Calculated properties

TaSi5C6 [P3m1] / DFT-PBEsol (remark: without LO-TO splitting) / top zone-centre optical mode: 879 cm-1
Rb5LiO6 [Imm2, orthorhombic] / DFT (r2SCAN) / average distance between Li and its 6 nearest neighbours: 2.385 Å
ordered Sc0.5Al0.5N [I41/amd, tetragonal], +0.75% biaxial strain in the (001) plane / PET-OMAD-S (machine-learned potential) / average volume per atom: 10 Å^3/atom
Li2MnSnSe4 [I-4, tetragonal], +3% biaxial strain in the (001) plane / DFT (r2SCAN) / net spin moment: 0.0 μB per atom